Calculated properties

MgBeS2 [I-42d] by r2SCAN+rVV10 → bulk modulus B0 77 GPa
1T-VS2 [P-3m1] by r2SCAN+D4 → bulk modulus B0 41 GPa
Ti₁₇Ta₃PtAu₁₁C₁₆ [No. 164] by r2SCAN → bulk modulus B0 203 GPa
Ti₄C₃Bi [No. 194] by r2SCAN → bulk modulus B0 162 GPa
chalcopyrite MgGeP₂ by r2SCAN+rVV10 → bulk modulus B0 73 GPa
KMnS₂ [No. 62] by r2SCAN → bulk modulus B0 33 GPa
La₃CuO₃Se₂ [No. 129] by r2SCAN → bulk modulus B0 78 GPa
Be3TaN3 [P-6m2] by r2SCAN → bulk modulus B0 258 GPa
K₃NaMgCl₆ [No. 167] by r2SCAN+rVV10 → bulk modulus B0 24 GPa
Hg₃Bi₂Sb₂ [No. 166] by r2SCAN+D4 → bulk modulus B0 28 GPa
ordered AgAlSe₀.₅S₁.₅ [No. 5] by r2SCAN+rVV10 → bulk modulus B0 69 GPa
Sc2Os3Al [P63/mmc] by r2SCAN → bulk modulus B0 204 GPa